We ran PBEsol on MgZnSe₂ [Pmc2₁] and found that its formation energy per atom is -0.93 eV per atom.

When ZnSnBi₂ [I4̄2d] is calculated with r2SCAN, the V/N is 34.7 Å^3/atom.

We ran HSE06 on a (001)-oriented surface of tolovkite (IrSbS) (9.0 Å film) and found that its CBM depth below vacuum is 4.44 eV.

We ran r²SCAN+D3(BJ) on TiPtS₃Te [Cm] and found that its V/N is 20.8 Å^3/atom.